Task: estimate the PET-OMat-S (machine-learned potential) result for fluorite-type cobalt disilicide (space group Fm-3m, No. 225) (uniaxially strained by +2% along [111]) (remark: without LO-TO splitting).
Answer: highest zone-center phonon 341 cm⁻¹

Task: estimate the SevenNet-l3i5 (machine-learned potential) result for C6GeSi5 (space group P3m1, No. 156) (-4.5% biaxial strain parallel to (0001), zero out-of-plane strain) (remark: without LO-TO splitting).
Answer: highest zone-center phonon 931 cm⁻¹